Simulation summary

Formula  Symmetry  Case  Theory  Result
ScGaAl2N4  P3m1  -0.5% uniaxial strain along [0001]  PET-OMat-S (machine-learned potential)  lattice thermal conductivity at 300 K, averaged over x, y and z 68.57 W m⁻¹ K⁻¹; in-plane (⊥ c) lattice thermal conductivity at 300 K 86.42 W m⁻¹ K⁻¹; κ_L along the c axis at 300 K 32.87 W m⁻¹ K⁻¹; average κ_L at 300 K (isotopically pure) 70.06 W m⁻¹ K⁻¹
tetragonal VMo₅Ge₂  P4̄m2  -  DFT-PBEsol  volume 14.5 Å³ per atom